{"formula": "GaN (P63mc) with Pb on 2.78% of the Ga sites (1.2×10²¹ cm⁻³)", "case": "periodic array of neutral dopants, at the undoped r2SCAN lattice, no spin-orbit coupling", "xc": "r²SCAN", "remark": "not checked against measurements; its carriers are neither clearly free nor bound", "calculated mean position of the majority-spin Pb s level in the band gap with respect to the valence band top [eV]": 2.07, "calculated onset of the majority-spin Pb s-derived gap state above the VBM [eV]": 1.87, "calculated upper edge of the majority-spin Pb s in-gap level relative to the VBM [eV]": 2.13, "occupation of the Pb s level in the gap, majority spin [%]": 97, "localisation on Pb of the majority-spin Pb s defect level in the gap [%]": 31}